Relaxed structures from a DFT study of Cr on Si's site at the Si core of the 90° Shockley partial in SiC (F-43m)

They can include metastable forms and reference structures, such as a clean host or a free molecule. Learned potentials proposed many of the starting structures, and made any amorphous part.

The defect in the dipole's cell (C288CrSi287, charge +2, net moment 2 μB), relaxed in r2SCAN:
576
Lattice="15.0888 -15.1411 0.0158 16.9147 15.1411 -0.0209 0 0 12.3218" pbc="T T T"
C 8.439 -7.887 0.017
C 13.822 -7.88 0.008
Si 15.609 -7.257 0.008
Si 20.911 -7.26 0.005
C 15.638 -5.362 0.009
C 20.927 -5.387 0.01
Si 22.699 -4.786 0.027
Si 6.59 -4.717 0.013
Si 17.43 -4.74 0.007
C 22.75 -2.901 0.027
C 27.846 -2.911 0.008
C 6.515 -2.822 0.007
C 17.528 -2.848 0.005
Si 2.881 -2.202 0.003
Si 8.297 -2.178 0.014
C 7.833 -0.334 0.04
C 14.241 -0.304 -0.001
C 16.274 2.216 0.003
C 27.275 2.159 0.003
C 11.09 2.374 0.021
Si 18.086 2.845 -0.001
Si 12.844 2.933 0.024
C 18.154 4.733 0.004
C 23.55 4.677 0.03
C 12.875 4.784 0.015
Si 25.353 5.324 0.005
Si 9.351 5.404 0.002
Si 14.641 5.395 0.01
Si 19.953 5.351 0.007
C 19.965 7.249 0.003
C 9.344 7.25 0.007
C 14.64 7.265 0.01
Si 11.107 7.866 0.027
Si 16.405 7.895 0.002
Si 21.753 7.877 0.007
C 16.365 9.78 -0.004
C 21.725 9.781 -0.004
Si 12.828 10.364 0.008
Si 18.128 10.41 -0.008
Si 10.929 0.559 0.133
Si 23.547 2.752 0.066
C 11.082 9.723 0.052
Si 24.521 -2.321 0.172
C 25.057 -0.498 0.606
C 26.593 -0.489 1.314
Si 8.689 0.527 1.355
C 13.065 -12.933 1.541
Si 14.828 -12.296 1.542
C 14.747 -10.405 1.546
C 20.042 -10.371 1.53
Si 16.515 -9.775 1.544
C 11.126 -7.881 1.547
C 16.494 -7.887 1.546
C 21.781 -7.884 1.544
Si 12.926 -7.252 1.548
Si 18.266 -7.259 1.545
C 18.29 -5.375 1.547
C 7.544 -5.308 1.549
C 12.952 -5.341 1.547
Si 20.066 -4.758 1.55
Si 9.357 -4.683 1.525
Si 14.763 -4.729 1.548
C 20.143 -2.873 1.544
C 9.402 -2.755 1.482
C 14.854 -2.829 1.546
Si 11.3 -2.163 1.535
Si 16.683 -2.208 1.541
C 22.167 -0.384 1.491
C 16.909 -0.319 1.528
Si 3.489 0.342 1.542
Si 18.754 0.31 1.5
Si 30.186 0.315 1.5
C 3.276 2.225 1.524
C 18.956 2.197 1.532
C 8.462 2.334 1.516
Si 20.797 2.801 1.536
Si 4.993 2.906 1.512
C 15.498 4.742 1.548
C 20.846 4.705 1.544
C 26.247 4.665 1.539
Si 6.703 5.403 1.515
Si 17.28 5.372 1.545
C 22.665 7.245 1.55
C 17.291 7.261 1.543
Si 19.072 7.889 1.541
C 19.04 9.785 1.535
Si 15.464 10.401 1.537
Si 20.817 10.424 1.535
C 15.374 12.285 1.521
Si 17.113 12.931 1.517
C 16.911 14.824 1.498
Si 11.133 -9.804 1.551
Si 23.548 -7.285 1.558
Si 7.541 -7.244 1.561
C 23.542 -5.442 1.564
Si 25.291 -4.831 1.63
C 3.825 -2.819 1.552
Si 21.921 -2.274 1.557
Si 26.965 -2.324 1.555
Si 5.6 -2.149 1.561
C 5.337 -0.259 1.573
C 11.683 -0.283 1.585
Si 13.471 0.352 1.563
C 13.648 2.231 1.553
Si 26.275 2.725 1.551
Si 15.433 2.86 1.55
Si 10.214 2.969 1.561
C 10.226 4.805 1.553
Si 22.655 5.321 1.569
Si 11.996 5.399 1.557
C 11.991 7.254 1.563
Si 13.751 7.884 1.552
C 13.715 9.756 1.551
C 25.262 -2.99 1.718
C 24.386 2.105 1.657
Si 23.919 0.231 1.87
C 9.128 -0.29 2.965
C 29.289 -0.332 3.003
Si 21.336 0.266 3.02
Si 27.407 0.267 2.96
Si 7.573 2.976 3.048
C 15.725 -12.926 3.083
Si 17.473 -12.287 3.085
C 12.055 -10.418 3.088
C 17.404 -10.405 3.086
Si 13.839 -9.781 3.086
Si 19.156 -9.763 3.083
C 8.441 -7.89 3.097
C 13.821 -7.881 3.088
C 19.136 -7.893 3.087
Si 15.608 -7.258 3.087
Si 20.897 -7.274 3.086
Si 10.233 -7.239 3.09
C 15.637 -5.363 3.088
C 20.902 -5.419 3.09
C 10.25 -5.309 3.083
Si 22.668 -4.843 3.097
Si 6.646 -4.651 3.092
Si 12.069 -4.705 3.093
Si 17.428 -4.741 3.087
C 22.672 -3.019 3.093
C 17.521 -2.85 3.083
C 27.849 -2.897 3.102
C 12.143 -2.795 3.101
C 6.645 -2.671 3.086
Si 2.863 -2.202 3.08
Si 14.005 -2.193 3.095
Si 19.319 -2.229 3.081
Si 8.586 -2.124 3.05
C 2.63 -0.31 3.065
C 14.254 -0.305 3.11
C 19.533 -0.34 3.058
Si 0.828 0.323 3.058
Si 16.086 0.328 3.087
Si 10.866 0.365 3.134
C 11.025 2.245 3.083
C 16.281 2.212 3.084
C 21.657 2.153 3.098
C 27.252 2.165 3.063
C 5.83 2.356 3.064
Si 18.089 2.841 3.078
Si 29.041 2.821 3.057
Si 12.798 2.871 3.093
C 12.85 4.744 3.092
C 18.159 4.733 3.082
C 23.547 4.677 3.129
C 7.584 4.816 3.057
Si 25.354 5.321 3.087
Si 9.345 5.415 3.087
Si 14.624 5.373 3.088
Si 19.959 5.355 3.084
C 14.63 7.249 3.089
C 9.341 7.261 3.09
C 19.976 7.261 3.08
Si 11.109 7.859 3.108
Si 16.398 7.886 3.083
Si 21.77 7.897 3.085
C 11.091 9.707 3.133
C 16.359 9.772 3.077
C 21.76 9.824 3.074
Si 12.827 10.366 3.096
Si 18.122 10.405 3.072
C 18.025 12.294 3.059
Si 14.467 12.921 3.053
Si 6.009 0.506 3.177
Si 23.536 2.753 3.187
Si 24.354 -2.345 3.27
C 23.839 -0.512 3.734
Si 8.1 0.529 4.261
C 22.298 -0.504 4.407
C 26.737 -0.377 4.545
C 13.048 -12.936 4.62
Si 14.818 -12.3 4.625
C 14.742 -10.408 4.629
C 20.038 -10.368 4.635
Si 11.152 -9.782 4.632
Si 16.511 -9.777 4.629
C 11.137 -7.869 4.63
C 16.491 -7.889 4.63
C 21.78 -7.877 4.63
Si 18.263 -7.263 4.63
Si 23.547 -7.274 4.644
Si 7.541 -7.243 4.636
Si 12.932 -7.247 4.63
C 18.284 -5.381 4.63
C 23.543 -5.424 4.649
C 7.544 -5.309 4.631
C 12.959 -5.342 4.631
Si 20.059 -4.773 4.63
Si 9.352 -4.673 4.634
Si 14.766 -4.73 4.63
C 20.129 -2.898 4.625
C 3.804 -2.838 4.615
C 14.864 -2.836 4.631
C 9.391 -2.74 4.64
Si 21.902 -2.331 4.615
Si 26.96 -2.268 4.632
Si 5.567 -2.156 4.613
Si 16.686 -2.208 4.626
C 5.167 -0.289 4.636
C 16.916 -0.32 4.623
Si 3.417 0.333 4.624
Si 18.734 0.313 4.605
Si 30.158 0.312 4.565
C 3.263 2.224 4.615
C 13.635 2.225 4.632
C 18.946 2.201 4.62
C 8.442 2.33 4.562
Si 20.778 2.816 4.623
Si 26.345 2.805 4.636
Si 4.982 2.909 4.619
Si 10.192 2.917 4.611
Si 15.427 2.853 4.624
C 15.493 4.737 4.626
C 20.84 4.715 4.628
C 26.283 4.709 4.622
C 10.22 4.775 4.619
Si 22.649 5.333 4.649
Si 6.699 5.41 4.607
Si 11.986 5.383 4.633
Si 17.278 5.367 4.622
C 11.988 7.243 4.644
C 17.289 7.255 4.622
C 22.663 7.252 4.63
Si 13.749 7.875 4.63
Si 19.069 7.883 4.62
C 13.715 9.746 4.629
C 19.034 9.776 4.612
Si 15.461 10.399 4.615
Si 20.81 10.414 4.611
C 15.368 12.288 4.599
Si 17.107 12.931 4.595
C 16.896 14.825 4.574
Si 25.3 -4.819 4.687
C 25.277 -2.969 4.741
Si 11.275 -2.157 4.665
C 11.559 -0.267 4.726
Si 13.422 0.349 4.662
C 24.562 2.141 4.741
Si 24.99 0.259 4.953
C 7.813 -0.276 5.928
Si 21.511 0.257 6.05
Si 8.298 -2.13 6.096
C 19.623 -0.342 6.105
C 29.368 -0.336 6.123
Si 6.034 0.348 6.134
Si 27.571 0.265 6.08
C 5.889 2.241 6.134
C 21.69 2.154 6.139
Si 7.593 2.944 6.113
C 7.586 4.792 6.138
C 18.024 12.294 6.138
Si 14.472 12.911 6.141
C 15.724 -12.928 6.168
Si 17.475 -12.29 6.173
C 12.058 -10.412 6.173
C 17.406 -10.404 6.172
Si 13.841 -9.778 6.172
Si 19.161 -9.759 6.176
C 8.441 -7.886 6.177
C 13.822 -7.879 6.171
C 19.144 -7.883 6.174
Si 15.608 -7.256 6.171
Si 20.911 -7.262 6.175
Si 10.233 -7.239 6.173
C 15.638 -5.361 6.172
C 20.927 -5.388 6.176
C 10.255 -5.313 6.17
Si 22.699 -4.786 6.189
Si 6.592 -4.709 6.166
Si 12.075 -4.712 6.175
Si 17.429 -4.739 6.17
C 22.75 -2.901 6.188
C 27.846 -2.911 6.168
C 6.517 -2.814 6.154
C 12.162 -2.81 6.186
C 17.527 -2.847 6.167
Si 2.863 -2.206 6.159
Si 14.014 -2.199 6.176
Si 19.331 -2.226 6.158
C 2.623 -0.316 6.174
C 14.272 -0.311 6.176
Si 0.816 0.32 6.155
Si 16.088 0.327 6.159
C 16.278 2.212 6.163
C 27.275 2.159 6.165
C 11.059 2.335 6.167
Si 18.085 2.843 6.158
Si 23.548 2.752 6.226
Si 29.051 2.83 6.154
Si 12.821 2.905 6.165
C 18.154 4.731 6.164
C 23.55 4.677 6.189
C 12.864 4.766 6.172
Si 25.353 5.324 6.165
Si 9.345 5.404 6.153
Si 14.632 5.384 6.167
Si 19.953 5.35 6.166
C 19.965 7.248 6.163
C 9.342 7.251 6.163
C 14.634 7.257 6.169
Si 11.105 7.865 6.184
Si 16.4 7.889 6.161
Si 21.753 7.877 6.166
C 11.081 9.723 6.211
C 16.359 9.774 6.156
C 21.725 9.78 6.154
Si 12.827 10.363 6.167
Si 18.122 10.404 6.15
Si 24.521 -2.321 6.333
Si 10.86 0.502 6.314
C 25.057 -0.498 6.766
Si 8.688 0.508 7.371
C 26.592 -0.49 7.475
C 8.475 2.34 7.629
C 13.063 -12.934 7.706
Si 14.826 -12.297 7.709
C 14.746 -10.406 7.71
C 20.055 -10.402 7.708
Si 11.132 -9.804 7.714
Si 16.514 -9.776 7.711
C 11.126 -7.88 7.713
C 16.494 -7.887 7.71
C 21.785 -7.9 7.714
Si 12.927 -7.254 7.713
Si 18.265 -7.259 7.712
Si 23.548 -7.291 7.719
Si 7.54 -7.245 7.717
C 18.29 -5.375 7.71
C 23.541 -5.445 7.725
C 7.536 -5.31 7.706
C 12.955 -5.345 7.717
Si 20.066 -4.759 7.713
Si 14.765 -4.732 7.714
Si 9.34 -4.647 7.688
C 20.144 -2.874 7.705
C 3.801 -2.838 7.701
C 14.861 -2.832 7.719
C 9.352 -2.669 7.659
Si 21.921 -2.275 7.718
Si 26.965 -2.325 7.716
Si 5.57 -2.193 7.698
Si 11.286 -2.155 7.714
Si 16.689 -2.208 7.707
C 22.167 -0.384 7.652
C 5.329 -0.302 7.716
C 16.924 -0.319 7.692
Si 3.487 0.329 7.705
Si 18.761 0.309 7.663
Si 30.182 0.313 7.669
Si 13.503 0.351 7.721
C 3.294 2.215 7.694
C 13.65 2.233 7.708
C 18.959 2.196 7.692
Si 26.274 2.725 7.712
Si 20.799 2.8 7.696
Si 5.03 2.863 7.687
Si 15.438 2.861 7.701
Si 10.202 2.988 7.673
C 15.498 4.742 7.706
C 20.846 4.704 7.705
C 26.246 4.665 7.7
C 10.228 4.818 7.704
Si 22.655 5.32 7.728
Si 6.715 5.38 7.693
Si 11.996 5.406 7.706
Si 17.28 5.37 7.703
C 22.664 7.243 7.709
C 11.992 7.258 7.721
C 17.288 7.257 7.703
Si 13.751 7.886 7.71
Si 19.067 7.883 7.7
C 13.714 9.757 7.711
C 19.03 9.777 7.693
Si 15.463 10.4 7.697
Si 20.805 10.407 7.69
C 15.372 12.284 7.683
Si 17.11 12.929 7.679
C 16.902 14.821 7.674
Si 25.29 -4.832 7.79
C 11.712 -0.287 7.765
C 24.386 2.105 7.818
C 25.261 -2.991 7.878
Si 23.919 0.231 8.031
C 8.16 -0.227 9.055
Si 27.405 0.266 9.123
C 15.736 -12.929 9.246
Si 17.488 -12.294 9.247
C 12.054 -10.42 9.25
C 17.409 -10.41 9.248
Si 13.838 -9.783 9.249
Si 19.164 -9.777 9.246
C 19.139 -7.902 9.249
Si 15.608 -7.259 9.25
Si 10.227 -7.232 9.249
C 10.239 -5.284 9.242
Si 6.605 -4.699 9.246
Si 17.43 -4.741 9.249
C 17.526 -2.85 9.247
C 6.55 -2.785 9.236
Si 2.867 -2.21 9.241
Si 19.322 -2.228 9.243
Si 8.351 -2.114 9.181
C 2.655 -0.319 9.236
C 19.539 -0.339 9.221
C 29.285 -0.334 9.168
Si 0.841 0.321 9.226
Si 16.112 0.332 9.249
Si 21.339 0.266 9.182
Si 6.197 0.381 9.229
Si 11.029 0.535 9.224
C 5.93 2.238 9.224
C 16.283 2.216 9.243
C 27.25 2.165 9.225
C 11.054 2.341 9.229
Si 18.094 2.842 9.237
Si 29.04 2.819 9.22
Si 7.655 2.883 9.221
Si 12.837 2.925 9.232
C 18.158 4.732 9.242
C 7.609 4.758 9.233
C 12.863 4.776 9.249
Si 19.956 5.349 9.244
Si 25.353 5.321 9.247
Si 9.351 5.409 9.246
Si 14.637 5.389 9.245
C 14.635 7.26 9.249
C 19.968 7.25 9.241
Si 16.401 7.891 9.243
Si 21.758 7.88 9.245
C 16.36 9.775 9.238
C 21.734 9.791 9.233
Si 18.122 10.404 9.232
C 18.027 12.294 9.221
Si 14.467 12.92 9.215
C 8.438 -7.888 9.257
C 13.822 -7.884 9.25
Si 20.901 -7.283 9.251
C 15.64 -5.366 9.251
C 20.904 -5.425 9.252
Si 22.668 -4.847 9.258
Si 12.067 -4.705 9.255
C 22.672 -3.021 9.254
C 27.849 -2.898 9.263
C 12.135 -2.793 9.268
Si 14.007 -2.196 9.261
C 14.273 -0.301 9.275
C 21.658 2.153 9.259
Si 23.536 2.753 9.348
C 23.546 4.677 9.29
C 9.342 7.256 9.251
Si 11.11 7.859 9.268
C 11.091 9.707 9.294
Si 12.827 10.367 9.257
Si 24.354 -2.347 9.431
C 23.84 -0.514 9.895
C 22.3 -0.505 10.569
C 26.735 -0.378 10.707
Si 30.162 0.311 10.726
C 16.904 14.823 10.735
C 13.05 -12.937 10.78
Si 14.822 -12.301 10.783
C 14.742 -10.41 10.788
C 20.058 -10.399 10.782
Si 11.151 -9.782 10.79
Si 16.512 -9.779 10.786
C 11.136 -7.868 10.786
C 16.491 -7.891 10.789
C 21.787 -7.894 10.79
Si 18.262 -7.263 10.786
Si 23.549 -7.28 10.806
Si 7.537 -7.249 10.799
Si 12.932 -7.249 10.789
C 18.285 -5.382 10.789
C 23.544 -5.428 10.811
C 7.529 -5.315 10.791
C 12.961 -5.345 10.787
Si 20.06 -4.772 10.789
Si 25.3 -4.821 10.849
Si 9.327 -4.662 10.783
Si 14.769 -4.733 10.789
C 20.13 -2.897 10.786
C 3.808 -2.838 10.782
C 14.868 -2.836 10.79
C 9.32 -2.669 10.771
Si 21.904 -2.331 10.776
Si 26.959 -2.268 10.793
Si 5.575 -2.19 10.777
Si 11.224 -2.174 10.797
Si 16.691 -2.209 10.787
C 5.34 -0.299 10.753
C 11.384 -0.251 10.828
C 16.923 -0.319 10.787
Si 3.506 0.33 10.759
Si 18.74 0.314 10.768
Si 13.497 0.41 10.795
C 3.301 2.216 10.765
C 18.946 2.202 10.781
C 8.521 2.259 10.772
C 13.638 2.26 10.787
Si 20.778 2.815 10.784
Si 26.344 2.805 10.797
Si 5.035 2.867 10.762
Si 15.446 2.871 10.783
Si 10.216 2.958 10.794
C 15.498 4.748 10.787
C 20.838 4.714 10.79
C 26.281 4.71 10.783
C 10.236 4.8 10.786
Si 22.648 5.331 10.811
Si 6.718 5.385 10.765
Si 12 5.402 10.797
Si 17.284 5.372 10.783
C 22.659 7.248 10.791
C 11.994 7.255 10.806
C 17.29 7.259 10.783
Si 13.754 7.883 10.792
Si 19.07 7.883 10.781
C 13.718 9.752 10.791
C 19.033 9.777 10.774
Si 15.464 10.403 10.777
Si 20.808 10.407 10.773
C 15.373 12.291 10.761
Si 17.114 12.932 10.758
C 25.277 -2.971 10.903
Cr 8.954 0.266 10.857
C 24.561 2.14 10.902
Si 24.989 0.259 11.115
Si 21.512 0.257 12.212
Si 27.572 0.265 12.24
C 15.732 -12.928 12.32
Si 17.483 -12.292 12.318
C 12.058 -10.412 12.331
C 17.409 -10.405 12.323
Si 13.841 -9.779 12.33
Si 19.162 -9.759 12.316
C 19.145 -7.883 12.323
Si 10.233 -7.242 12.324
C 10.252 -5.313 12.31
Si 12.072 -4.712 12.322
C 12.151 -2.799 12.312
Si 14.006 -2.199 12.32
Si 19.332 -2.226 12.318
C 2.676 -0.31 12.309
C 19.623 -0.342 12.268
C 29.368 -0.336 12.281
Si 0.841 0.322 12.301
Si 16.088 0.334 12.314
Si 6.089 0.377 12.308
C 5.906 2.25 12.309
C 21.689 2.154 12.301
Si 29.052 2.83 12.312
Si 7.624 2.916 12.278
C 7.598 4.776 12.304
C 18.037 12.301 12.303
Si 14.473 12.912 12.302
